RPBE harmonic vibrations predicts that Pt3Sn/Re/Pd(111) under +0.8% strain at 150 °C has a M-CO stretch of atop CO of 443 cm⁻¹ and a C-O stretch of atop CO of 2051 cm⁻¹.
RPBE harmonic vibrations predicts that the Pt3Sn/Ru(0001) slab strained by +1% and held at 150 °C has a M-CO stretch of atop CO of 438 cm⁻¹ and a C-O stretch of atop CO of 2054 cm⁻¹.
RPBE harmonic vibrations gives the Ir3Cu/Ir(111) slab strained by +1% and held at 250 °C a M-CO stretch of atop CO of 520 cm⁻¹ and a C-O stretch of atop CO of 2033 cm⁻¹.
RPBE harmonic vibrations gives the Pt overlayer on Co/Ru(0001) held at 200 °C a M-CO stretch of atop CO of 410 cm⁻¹ and a C-O stretch of atop CO of 2057 cm⁻¹.
RPBE harmonic vibrations gives Cu3Au/Ir(111) at +1.5% strain, 400 °C a M-CO stretch of atop CO of 389 cm⁻¹ and a C-O stretch of atop CO of 2048 cm⁻¹.
RPBE harmonic vibrations predicts that Pt3In/Re/Os(0001) under +1.3% strain at 250 °C has a M-CO stretch of atop CO of 429 cm⁻¹ and a C-O stretch of atop CO of 2038 cm⁻¹.
RPBE harmonic vibrations predicts that Pt3Ge/Ir/Rh(111) under −2% strain at 150 °C has a M-CO stretch of atop CO of 484 cm⁻¹.
RPBE harmonic vibrations predicts that Pt3Ga/Os/Ir(111) under −2% strain at 150 °C has a M-CO stretch of atop CO of 450 cm⁻¹.